Computed values

We ran r2SCAN+rVV10 on PaHfS4 (C2/m) and found that its V/N is 24.8 A^3/atom.